Calculated properties

Fe<sub>3</sub>O<sub>3</sub>(OH)<sub>2</sub> (space group #11) by HSE06 hybrid DFT => E<sub>g</sub> (HSE06) 1.29 eV